Simulation summary

otherwise H-terminated Si(110), reaction Ge2H5* + H* → GeH2* + GeH4(g) (elimination from an adsorbed fragment; the group's GeH3 leaves with the other site's H, and its Ge atom bonds to that site) at two bonded surface atoms (Ge-Ge2H5 and Ge-H), 1.25 nm² cell by r2SCAN+rVV10 → length of the new Ge-Ge bond in the product 2.43 Å